First-principles data

According to r2SCAN+rVV10, bis(ethylcyclopentadienyl)ruthenium adsorbed on a full inhibitor layer of C6H6 (bound by C6H6 → C6H6*; 2.5 per nm²) on bare Ru(0001) (1.57 nm² cell) has a minimum distance between hydrogen atoms of the molecule and hydrogen atoms of the inhibitors of 2.15 angstrom, a height of the precursor's Ru relative to the undisturbed layer's topmost non-H atom of 3.9 angstrom and an adsorbate net charge from Bader analysis of -0.01 e.